First-principles data

Calculations on a V_O–H complex near the a-Al2O3/bixbyite In2O3(001) interface (7.3 Å from interface 1, on the bixbyite In2O3 side) with HSE (remark: one site in one model; a metastable level; the passivant doesn't stay bonded at the defect; this method missed its lab check) yield an ε(+2/+1) relative to the valence band maximum of bixbyite In2O3 of 1.61 eV.